{"formula": "aqueous cleavage of the Si-O bond of Si(OH)2-O in the ring Si(OH)2O(SiH2O)4 (a cluster model of SiO2) by HF with HCl", "case": "associative route in 1 M pre-associated etchant with 3 extra explicit solvent waters", "xc": "ωB97M-V/SMD//B3LYP-D4", "remark": "this method missed its lab check; the change with temperature is unreliable", "Gibbs free energy barrier at 80 °C (largest rise from the reactants or any preceding minimum) [kJ mol⁻¹]": 67.3, "log10(k_Eyring/s⁻¹) per bond at 80 °C with 1 mol/L pre-associated etchant": 2.9}
{"formula": "the aqueous cleavage of the Ge-Se bond of GeH2(OH)-SeGeH3 (a cluster model of GeSe) by HBr", "case": "3 further explicit waters, etchant at 1 mol/L, its parts already together, direct path with no adduct", "xc": "ωB97M-V/SMD//B3LYP-D4", "remark": "this method missed its lab check; the change with temperature is unreliable; the vibrations don't confirm a saddle", "Gibbs free energy barrier at 80 °C (largest rise from the reactants or any preceding minimum) [kJ mol⁻¹]": 77.4, "log10(k_Eyring/s⁻¹) per bond at 80 °C with 1 mol/L pre-associated etchant": 1.4}
{"formula": "aqueous cleavage of the Ge-O bond of Ge(GeH3)(OH)2-OGeH3 (a cluster model of germanium's native oxide) by HF with H3O⁺", "case": "associative route in 1 M pre-associated etchant with 3 extra explicit solvent waters", "xc": "ωB97M-V/SMD//B3LYP-D4", "remark": "this method missed its lab check; the change with temperature is unreliable", "Gibbs free energy barrier at 80 °C (largest rise from the reactants or any preceding minimum) [kJ mol⁻¹]": 32.3, "log10(k_Eyring/s⁻¹) per bond at 80 °C with 1 mol/L pre-associated etchant": 8.1}
{"formula": "F⁻-induced Si–Si bond scission in the silicon model cluster SiH(SiH3)2–SiH3 in water", "case": "etchant 1 mol dm⁻³, 1 additional explicit solvent water, associative mechanism", "xc": "ωB97M-V/SMD//B3LYP-D4", "remark": "this method missed its lab check; the change with temperature is unreliable; with so few waters the barrier may be far off", "Gibbs free energy barrier at 80 °C (largest rise from the reactants or any preceding minimum) [kJ mol⁻¹]": 78.6, "log10 of the reaction rate per bond in 1/s from the Eyring equation at 80 °C with 1 M etchant": 1.2}
{"formula": "Ga-O cleavage by H3PO4(aq) in a model of Ga silicate (cluster: [Ga(OH)3-OSi(OH)3]⁻)", "case": "3 additional explicit water molecules, 1 M etchant, pathway in which the metal first binds the incoming group", "xc": "ωB97M-V/SMD//B3LYP-D4", "remark": "this method missed its lab check; the change with temperature is unreliable; the metal has fewer neighbors than in many solids, so may react far more easily than its film; the metal may hold too few waters; ωB97M-V's barriers on metals are below measured ones; forms with a further bridge, which can be much lower, were left out", "Gibbs free energy barrier at 80 °C (largest rise from the reactants or any preceding minimum) [kJ mol⁻¹]": 37.2, "log10 of the reaction rate per bond in 1/s from the Eyring equation at 80 °C with 1 M etchant": 7.4, "Gibbs free energy barrier at 160 °C (largest rise from the reactants or any preceding minimum) [kJ mol⁻¹]": 38.4, "log10 of the reaction rate per bond in 1/s from the Eyring equation at 160 °C with 1 M etchant": 8.3}
{"formula": "aqueous cleavage of the Si-N bond of SiCl(OH)2-NHSiH3 (a cluster model of nitride with leftover Cl) by HF2⁻ with NH4⁺", "case": "associative route in 1 M pre-associated etchant with 3 extra explicit solvent waters", "xc": "ωB97M-V/SMD//B3LYP-D4", "remark": "this method missed its lab check; the change with temperature is unreliable; ωB97M-V's Si-N barriers are far below those from measured etch rates", "Gibbs free energy barrier at 80 °C (largest rise from the reactants or any preceding minimum) [kJ mol⁻¹]": 49.7, "log10(k_Eyring/s⁻¹) per bond at 80 °C with 1 mol/L pre-associated etchant": 5.5}
{"formula": "Si–N scission by H3PO4(aq) at SiF2-NH in cyclo-SiF2NH(SiH2NH)3 (Si3N4 cluster model)", "case": "associative attack at 1 molar etchant, with 3 more water molecules included explicitly", "xc": "ωB97M-V/SMD//B3LYP-D4", "remark": "this method missed its lab check; the change with temperature is unreliable; ωB97M-V's Si-N barriers are far below those from measured etch rates", "Gibbs free energy barrier at 80 °C (largest rise from the reactants or any preceding minimum) [kJ mol⁻¹]": 61.1, "log10 of the reaction rate per bond in 1/s from the Eyring equation at 80 °C with 1 M etchant": 3.8, "Gibbs free energy barrier at 160 °C (largest rise from the reactants or any preceding minimum) [kJ mol⁻¹]": 78.3, "log10 of the reaction rate per bond in 1/s from the Eyring equation at 160 °C with 1 M etchant": 3.5}
{"formula": "H3O⁺-mediated Ga–O bond hydrolysis in Ga(OH)F(H2O)–OGa(OH)2(H2O) (Ga2O3 cluster model) in aqueous solution", "case": "3 more waters included explicitly, 1 mol dm⁻³ etchant, proceeds by hydrolysis", "xc": "ωB97M-V/SMD//B3LYP-D4", "remark": "this method missed its lab check; the change with temperature is unreliable; the metal has fewer neighbors than in many solids, so may react far more easily than its film; the metal may hold too few waters; ωB97M-V's barriers on metals are below measured ones; forms with a further bridge, which can be much lower, were left out", "Gibbs free energy barrier at 80 °C (largest rise from the reactants or any preceding minimum) [kJ mol⁻¹]": 56.1, "log10 of the reaction rate per bond in 1/s from the Eyring equation at 80 °C with 1 M etchant": 4.6, "Gibbs free energy barrier at 160 °C (largest rise from the reactants or any preceding minimum) [kJ mol⁻¹]": 58.6, "log10 of the reaction rate per bond in 1/s from the Eyring equation at 160 °C with 1 M etchant": 5.9}
{"formula": "H3PO4-induced splitting of GeH2(OH)-SeGeH3 (GeSe model cluster) at its Ge–Se bond under aqueous conditions", "case": "3 extra explicit H2O, [etchant] = 1 M, direct route, no adduct", "xc": "ωB97M-V/SMD//B3LYP-D4", "remark": "this method missed its lab check; the change with temperature is unreliable; rough, as its top isn't a saddle", "Gibbs free energy barrier at 80 °C (largest rise from the reactants or any preceding minimum) [kJ mol⁻¹]": 92.9, "log10 of the reaction rate per bond in 1/s from the Eyring equation at 80 °C with 1 M etchant": -0.9, "Gibbs free energy barrier at 160 °C (largest rise from the reactants or any preceding minimum) [kJ mol⁻¹]": 109.9, "log10 of the reaction rate per bond in 1/s from the Eyring equation at 160 °C with 1 M etchant": -0.3}
{"formula": "SiH3–NHSiH3 + H3PO4 reaction in water (Si–N cleavage, cluster model of H-rich nitride or polysilazane)", "case": "associative attack at 1 molar etchant, with 3 more water molecules included explicitly", "xc": "ωB97M-V/SMD//B3LYP-D4", "remark": "this method missed its lab check; the change with temperature is unreliable; rough, as its top isn't a saddle; ωB97M-V's Si-N barriers are far below those from measured etch rates", "Gibbs free energy barrier at 80 °C (largest rise from the reactants or any preceding minimum) [kJ mol⁻¹]": 65.2, "log10 of the reaction rate per bond in 1/s from the Eyring equation at 80 °C with 1 M etchant": 3.2, "Gibbs free energy barrier at 160 °C (largest rise from the reactants or any preceding minimum) [kJ mol⁻¹]": 81.2, "log10 of the reaction rate per bond in 1/s from the Eyring equation at 160 °C with 1 M etchant": 3.2}
{"formula": "H3PO4-induced splitting of Zr(OH)3-OZr(OH)3 (ZrO2 model cluster) at its Zr–O bond under aqueous conditions", "case": "no additional explicit waters, 1 M etchant, path with the incoming group binding the metal first", "xc": "ωB97M-V/SMD//B3LYP-D4", "remark": "this method missed its lab check; the change with temperature is unreliable; the metal has fewer neighbors than in many solids, so may react far more easily than its film; the metal may hold too few waters; ωB97M-V's barriers on metals are below measured ones; forms with a further bridge, which can be much lower, were left out", "Gibbs energy of activation at 80 °C taken as the largest increase from the reactants or any preceding minimum on or off the reaction path [kJ mol⁻¹]": 59.4, "log10 of the reaction rate per bond in 1/s from the Eyring equation at 80 °C with 1 M etchant": 4.1, "Gibbs energy of activation at 160 °C taken as the largest increase from the reactants or any preceding minimum on or off the reaction path [kJ mol⁻¹]": 60.7, "log10 of the reaction rate per bond in 1/s from the Eyring equation at 160 °C with 1 M etchant": 5.6}
{"formula": "aqueous Si–Ge oxidation reaction between H2O2 and the Si(GeH3)(OH)2–GeH3 molecular cluster model of SiGe", "case": "microsolvated by 4 additional H2O, c(etchant) = 1 mol/L, oxidation in multiple steps", "xc": "ωB97M-V/SMD//B3LYP-D4", "remark": "this method missed its lab check; the change with temperature is unreliable; ωB97M-V's barriers for Ge and SiGe are far above those from measured etch rates", "Gibbs free energy barrier at 80 °C (largest rise from the reactants or any preceding minimum) [kJ mol⁻¹]": 96.4, "log10 of the reaction rate per bond in 1/s from the Eyring equation at 80 °C with 1 M etchant": -1.4}
{"formula": "Si–O bond cleavage in Si(OH)2F-OSiH3 (a cluster model of SiO2) by H3PO4 together with H3O⁺ in aqueous solution", "case": "associative route in 1 M pre-associated etchant with 3 extra explicit solvent waters", "xc": "ωB97M-V/SMD//B3LYP-D4", "remark": "this method missed its lab check; the change with temperature is unreliable", "Gibbs free energy barrier at 80 °C (largest rise from the reactants or any preceding minimum) [kJ mol⁻¹]": 86.2, "log10(k_Eyring/s⁻¹) per bond at 80 °C with 1 mol/L pre-associated etchant": 0.1, "Gibbs free energy barrier at 160 °C (largest rise from the reactants or any preceding minimum) [kJ mol⁻¹]": 104.8, "log10(k_Eyring/s⁻¹) per bond at 160 °C with 1 mol/L pre-associated etchant": 0.3}
{"formula": "GeH2(OH)-SiH3 + OH⁻ + N(CH3)4⁺ reaction (aqueous, Ge-Si cleavage, SiGe cluster model)", "case": "associative route in 1 M pre-associated etchant with 3 extra explicit solvent waters", "xc": "ωB97M-V/SMD//B3LYP-D4", "remark": "this method missed its lab check; the change with temperature is unreliable; ωB97M-V's barriers for Ge and SiGe are far above those from measured etch rates", "Gibbs free energy barrier at 80 °C (largest rise from the reactants or any preceding minimum) [kJ mol⁻¹]": 92.9, "log10(k_Eyring/s⁻¹) per bond at 80 °C with 1 mol/L pre-associated etchant": -0.9}
{"formula": "aqueous wet-etch step cleaving the Ta-N bond of TaO(OH)2-NHTaO(OH)2 with HO2⁻ as an intact O-O-bonded species, TaO(OH)2-NHTaO(OH)2 representing the oxidised surface of Ta nitride", "case": "3 additional explicit water molecules, 1 M etchant, pathway in which the metal first binds the incoming group", "xc": "ωB97M-V/SMD//B3LYP-D4", "remark": "this method missed its lab check; the change with temperature is unreliable; the metal has fewer neighbors than in many solids, so may react far more easily than its film; the metal may hold too few waters; ωB97M-V's barriers on metals are below measured ones; forms with a further bridge, which can be much lower, were left out", "Gibbs free energy barrier at 80 °C (largest rise from the reactants or any preceding minimum) [kJ mol⁻¹]": 64.6, "log10 of the reaction rate per bond in 1/s from the Eyring equation at 80 °C with 1 M etchant": 3.3}
{"formula": "aqueous oxidation of the Si-H bond of SiH(GeH3)2-H (a SiGe cluster model) by H2O2 with HCl", "case": "1 mol dm⁻³ preassociated etchant, 3 further water molecules treated explicitly, oxidation in one elementary step", "xc": "ωB97M-V/SMD//B3LYP-D4", "remark": "this method missed its lab check; the change with temperature is unreliable; probably too high, as this functional overestimates saddles with a long O-O bond", "Gibbs free energy barrier at 80 °C (largest rise from the reactants or any preceding minimum) [kJ mol⁻¹]": 151.2, "log10(k_Eyring/s⁻¹) per bond at 80 °C with 1 mol/L pre-associated etchant": -9.5}
{"formula": "aqueous-phase reaction of Si(OH)3-OH with F⁻ that breaks the Si–O bond", "case": "no further explicit waters, etchant at 1 mol/L, associative path", "xc": "ωB97M-V/SMD//B3LYP-D4", "remark": "this method missed its lab check; the change with temperature is unreliable; with so few waters the barrier may be far off", "Gibbs free energy barrier at 80 °C (largest rise from the reactants or any preceding minimum) [kJ mol⁻¹]": 61.7, "log10 of the reaction rate per bond in 1/s from the Eyring equation at 80 °C with 1 M etchant": 3.7}
{"formula": "aqueous Si(GeH3)(OH)2-GeH3 + OH⁻ reaction (Si–Ge cleavage, SiGe cluster model)", "case": "associative attack at 1 molar etchant, with 2 more water molecules included explicitly", "xc": "ωB97M-V/SMD//B3LYP-D4", "remark": "this method missed its lab check; the change with temperature is unreliable; ωB97M-V's barriers for Ge and SiGe are far above those from measured etch rates", "Gibbs free energy barrier at 80 °C (largest rise from the reactants or any preceding minimum) [kJ mol⁻¹]": 53.0, "log10 of the reaction rate per bond in 1/s from the Eyring equation at 80 °C with 1 M etchant": 5.0}
{"formula": "H3O⁺-mediated Si–O bond hydrolysis in Si(OSiH3)(OH)2–OSiH3 (SiO2 cluster model) in aqueous solution", "case": "etchant 1 mol dm⁻³, 1 additional explicit solvent water, associative mechanism", "xc": "ωB97M-V/SMD//B3LYP-D4", "remark": "this method missed its lab check; the change with temperature is unreliable; with so few waters the barrier may be far off", "Gibbs free energy barrier at 80 °C (largest rise from the reactants or any preceding minimum) [kJ mol⁻¹]": 88.1, "log10 of the reaction rate per bond in 1/s from the Eyring equation at 80 °C with 1 M etchant": -0.2, "Gibbs free energy barrier at 160 °C (largest rise from the reactants or any preceding minimum) [kJ mol⁻¹]": 101.4, "log10 of the reaction rate per bond in 1/s from the Eyring equation at 160 °C with 1 M etchant": 0.7}
{"formula": "the aqueous oxidation of the Ge-H bond of GeH2(SiH3)-H (a cluster model of SiGe) by H2SO5", "case": "3 further explicit waters, etchant at 1 mol/L, its parts already together, one-step oxidation", "xc": "ωB97M-V/SMD//B3LYP-D4", "remark": "this method missed its lab check; the change with temperature is unreliable; B3LYP-D4 and ωB97M-V disagree, so the saddle may be misplaced; probably too high, as this functional overestimates saddles with a long O-O bond; ωB97M-V's barriers for Ge and SiGe are far above those from measured etch rates", "Gibbs free energy barrier at 80 °C (largest rise from the reactants or any preceding minimum) [kJ mol⁻¹]": 142.2, "log10(k_Eyring/s⁻¹) per bond at 80 °C with 1 mol/L pre-associated etchant": -8.2, "Gibbs free energy barrier at 130 °C (largest rise from the reactants or any preceding minimum) [kJ mol⁻¹]": 150.2, "log10(k_Eyring/s⁻¹) per bond at 130 °C with 1 mol/L pre-associated etchant": -6.5}
{"formula": "the aqueous cleavage of the Hf-N bond of HfF3-NH2 (a cluster model of the oxidised surface of a nitride of Hf) by H3PO4", "case": "3 further explicit waters, etchant at 1 mol/L, a path on which the metal first binds the new group", "xc": "ωB97M-V/SMD//B3LYP-D4", "remark": "this method missed its lab check; the change with temperature is unreliable; the metal has fewer neighbors than in many solids, so may react far more easily than its film; the metal may hold too few waters; ωB97M-V's barriers on metals are below measured ones", "Gibbs free energy barrier at 80 °C (largest rise from the reactants or any preceding minimum) [kJ mol⁻¹]": 49.6, "log10 of the reaction rate per bond in 1/s from the Eyring equation at 80 °C with 1 M etchant": 5.5, "Gibbs free energy barrier at 160 °C (largest rise from the reactants or any preceding minimum) [kJ mol⁻¹]": 51.2, "log10 of the reaction rate per bond in 1/s from the Eyring equation at 160 °C with 1 M etchant": 6.8}
{"formula": "peracetic acid (PAA) oxidation of the Si–Si bond of the Si model cluster Si(OH)3–SiH2SiH3 in aqueous solution", "case": "microsolvated by 3 additional H2O, c(etchant) = 1 mol/L, oxidation in multiple steps", "xc": "ωB97M-V/SMD//B3LYP-D4", "remark": "this method missed its lab check; the change with temperature is unreliable", "Gibbs free energy barrier at 80 °C (largest rise from the reactants or any preceding minimum) [kJ mol⁻¹]": 86.6, "log10 of the reaction rate per bond in 1/s from the Eyring equation at 80 °C with 1 M etchant": 0.1}
{"formula": "aqueous cleavage of the Ge-H bond of GeH3-H by OH⁻ with N(CH3)4⁺", "case": "associative route in 1 M pre-associated etchant with 3 extra explicit solvent waters", "xc": "ωB97M-V/SMD//B3LYP-D4", "remark": "this method missed its lab check; the change with temperature is unreliable; rough, as its top isn't a saddle; ωB97M-V's barriers for Ge and SiGe are far above those from measured etch rates", "Gibbs free energy barrier at 80 °C (largest rise from the reactants or any preceding minimum) [kJ mol⁻¹]": 120.0, "log10(k_Eyring/s⁻¹) per bond at 80 °C with 1 mol/L pre-associated etchant": -4.9}
{"formula": "HBr-induced splitting of Al(OH)2(H2O)-OAl(OH)2(H2O) (Al2O3 model cluster) at its Al–O bond under aqueous conditions", "case": "direct reaction with 1 M pre-associated etchant without forming an adduct, 3 extra explicit solvent waters", "xc": "ωB97M-V/SMD//B3LYP-D4", "remark": "this method missed its lab check; the change with temperature is unreliable; the metal has fewer neighbors than in many solids, so may react far more easily than its film; the metal may hold too few waters; ωB97M-V's barriers on metals are below measured ones; forms with a further bridge, which can be much lower, were left out", "Gibbs free energy barrier at 80 °C (largest rise from the reactants or any preceding minimum) [kJ mol⁻¹]": 64.7, "log10(k_Eyring/s⁻¹) per bond at 80 °C with 1 mol/L pre-associated etchant": 3.3}